Simulation summary

We ran LAK on r2SCAN geometries on an H atom (neighbours Zn at 1.60 Å (which has 3 O), Zn at 1.87 Å (4 O); nearest O at 2.43 and 2.51 Å) at an O vacancy holding two H (charge 0; as two H on metals; the missing O was bonded to 2 In and 2 Zn; nearest metals In at 2.2 Å, In at 2.2 Å, Zn at 2.4 Å, Zn at 3.1 Å and Zn at 3.1 Å) in amorphous In-Ga-Zn oxide (In:Ga:Zn = 2:1:3) (remark: such values missed their lab check, which had only other elements; a learned potential made the glass) and found that its nuclear quadrupole coupling constant C_Q of ²H is 0.052 MHz and its η (EFG) is 0.55.
We ran HSE06 on r2SCAN geometries on an H atom (of a hydroxyl; nearest O at 0.973 and 2.22 Å; its O has Ga at 1.98 Å (which has 3 O), Ga at 2.14 Å (5 O), In at 2.26 Å (5 O)) at interstitial H (charge -1; as a hydroxyl; nearest metals Ga at 2.4 Å, Ga at 2.7 Å, Ga at 2.7 Å, Zn at 2.7 Å and Zn at 2.7 Å) in amorphous InGaZnO_x (In/Ga/Zn molar ratio 1/3/2) (remark: such values missed their lab check, which had only other elements; a learned potential made the glass; metals trap two of the electrons, and in HSE06 such forms are almost never as stable as charge +1; includes a lasting rearrangement of the glass) and found that its nuclear quadrupole coupling constant C_Q of ²H is 0.275 MHz and its η (EFG) is 0.03.
When an H atom (neighbours Zn at 1.74 Å (which has 3 O), In at 1.88 Å (4 O); nearest O at 2.88 and 2.92 Å) at an O vacancy holding one H (charge +1; as H on metal; the missing O was bonded to 1 In, 1 Ga and 1 Zn; nearest metals Zn at 1.8 Å, In at 2.0 Å, Ga at 2.5 Å, Ga at 3.3 Å and In at 3.7 Å) in non-crystalline InGaZnO<sub>4</sub> formed by cooling at 3 kelvin per picosecond is calculated with DFT (r2SCAN) (remark: such values missed their lab check, which had only other elements; a learned potential made the glass), the nuclear quadrupole coupling constant C_Q of ²H is 0.073 MHz and the η (EFG) is 0.01.
We ran LAK on r2SCAN geometries on an H atom (neighbours Ga at 1.67 Å (which has 4 O), In at 2.03 Å (4 O); nearest O at 2.35 and 2.36 Å) at an O vacancy with one H 2.1 Å away (charge -1; as H on metal; the missing O was bonded to 1 In and 2 Ga; the metals nearest to the vacant site are Ga at 1.4 Å, In at 1.7 Å, Ga at 2.5 Å, Ga at 3.4 Å and Ga at 3.4 Å) in amorphous In-Ga oxide (In:Ga = 1:1) (remark: such values missed their lab check, which had only other elements; a learned potential made the glass; the structure isn't a minimum in HSE06; metals trap two of the electrons, and in HSE06 such forms are almost never as stable as charge +1) and found that its nuclear quadrupole coupling constant C_Q of ²H is 0.046 MHz and its η (EFG) is 0.74.
We ran LAK on r2SCAN geometries on an H atom (neighbours Zn at 1.81 Å (which has 3 O), Zn at 1.83 Å (3 O), Zn at 1.86 Å (3 O); nearest O at 2.71 and 2.74 Å) at an O vacancy holding one H (charge +1; as H on metal; the missing O was bonded to 4 Zn; nearest metals Zn at 1.9 Å, Zn at 1.9 Å, Zn at 2.0 Å, Zn at 2.5 Å and Zn at 3.5 Å) in non-crystalline In-Zn oxide of metal composition In:Zn = 1:2 (remark: such values missed their lab check, which had only other elements; a learned potential made the glass) and found that its nuclear quadrupole coupling constant C_Q of ²H is -0.031 MHz and its η (EFG) is 0.52.
We ran HSE06 on r2SCAN geometries on an H atom (of a hydroxyl; nearest O at 0.974 and 2.00 Å; its O has Ga at 1.94 Å (which has 3 O), Ga at 1.99 Å (5 O)) at interstitial H (charge -1; as a hydroxyl; nearest metals Ga at 2.3 Å, Ga at 2.5 Å, Ga at 2.5 Å, Zn at 3.0 Å and Zn at 3.5 Å) in non-crystalline Ga-Zn oxide of metal composition Ga:Zn = 1:2 (remark: such values missed their lab check, which had only other elements; a learned potential made the glass; metals trap two of the electrons, and in HSE06 such forms are almost never as stable as charge +1) and found that its nuclear quadrupole coupling constant C_Q of ²H is 0.267 MHz and its η (EFG) is 0.10.
We ran DFT (r2SCAN) on an H atom (of a hydroxyl; nearest O at 1.022 and 1.52 Å; its O has Ga at 1.91 Å (which has 5 O), In at 2.22 Å (5 O), Ga at 2.30 Å (5 O)) at interstitial H (charge +1; as a hydroxyl; nearest metals Ga at 2.3 Å, In at 2.5 Å, In at 2.5 Å, Ga at 2.6 Å and Ga at 2.8 Å) in amorphous In-Ga-Zn oxide (In:Ga:Zn = 1:4:1) (remark: such values missed their lab check, which had only other elements; a learned potential made the glass) and found that its nuclear quadrupole coupling constant C_Q of ²H is 0.143 MHz and its η (EFG) is 0.13.
We ran DFT (r2SCAN) on an H atom (of a hydroxyl; nearest O at 0.966 and 2.19 Å; its O has Ga at 1.99 Å (which has 5 O), Ga at 2.01 Å (5 O)) at interstitial H (charge -1; as a hydroxyl; nearest metals Ga at 2.5 Å, Ga at 2.5 Å, Ga at 2.6 Å, Ga at 3.0 Å and Ga at 3.1 Å) in non-crystalline Ga-Zn oxide of metal composition Ga:Zn = 2:1 (remark: such values missed their lab check, which had only other elements; a learned potential made the glass; metals trap two of the electrons; includes a lasting rearrangement of the glass) and found that its nuclear quadrupole coupling constant C_Q of ²H is 0.295 MHz and its η (EFG) is 0.01.
We ran DFT (r2SCAN) on an H atom (of a hydroxyl; nearest O at 0.969 and 3.08 Å; its O has In at 2.21 Å (which has 6 O), In at 2.24 Å (6 O), In at 2.25 Å (6 O); H at 1.64 Å) at two interstitial H from a split H2 (charge 0; as one H on metal and a hydroxyl; the metals nearest to either H are In at 1.7 Å, In at 2.7 Å, In at 2.8 Å, In at 2.9 Å and In at 3.2 Å) in In<sub>2</sub>O<sub>3</sub> with an amorphous structure (remark: such values missed their lab check, which had only other elements; a learned potential made the glass; includes a lasting rearrangement of the glass) and found that its nuclear quadrupole coupling constant C_Q of ²H is 0.285 MHz and its η (EFG) is 0.02.
When an H atom (neighbours In at 1.82 Å (which has 5 O), In at 1.90 Å (5 O); nearest O at 2.50 and 2.66 Å) at interstitial H (charge -1; as H on metal; nearest metals In at 1.8 Å, In at 1.9 Å, Zn at 2.2 Å, Zn at 3.5 Å and In at 3.5 Å) in non-crystalline In-Zn oxide of metal composition In:Zn = 5:1 is calculated with LAK on r2SCAN geometries (remark: such values missed their lab check, which had only other elements; a learned potential made the glass; usually not the lowest form at this charge), the nuclear quadrupole coupling constant C_Q of ²H is 0.067 MHz and the η (EFG) is 0.28.
We ran LAK on r2SCAN geometries on an H atom (neighbours Zn at 1.57 Å (which has 3 O), Zn at 1.74 Å (3 O); nearest O at 2.23 and 2.72 Å) at an O vacancy with one H 3.2 Å away (charge -1; as H on metal; the missing O was bonded to 1 In, 1 Ga and 2 Zn; the metals nearest to the vacant site are Ga at 1.5 Å, In at 1.9 Å, Zn at 2.2 Å, In at 3.0 Å and In at 3.6 Å) in amorphous InGaZnO_x (In/Ga/Zn molar ratio 2/1/2) (remark: such values missed their lab check, which had only other elements; a learned potential made the glass; metals trap two of the electrons, and in HSE06 such forms are almost never as stable as charge +1) and found that its nuclear quadrupole coupling constant C_Q of ²H is 0.068 MHz and its η (EFG) is 0.58.
When an H atom (neighbours Ga at 1.56 Å (which has 2 O); nearest O at 2.44 and 2.53 Å) at an O vacancy holding two H (charge 0; as two H on metals; the missing O was bonded to 1 In, 1 Ga and 2 Zn; nearest metals Ga at 1.6 Å, Zn at 1.9 Å, In at 2.5 Å, Zn at 2.7 Å and Zn at 3.4 Å) in amorphous In-Ga-Zn oxide (In:Ga:Zn = 4:2:3) is calculated with DFT (r2SCAN) (remark: such values missed their lab check, which had only other elements; a learned potential made the glass), the nuclear quadrupole coupling constant C_Q of ²H is 0.078 MHz and the η (EFG) is 0.09.